Formula, Symmetry, Theory, Result
LaYCu4Si4, Cmmm, HSE06 hybrid DFT, V/N 16.5 Å³/atom
C18H10Cl2O2Te2, P21/c, mTASK, calculated minimum direct band gap 1.503 eV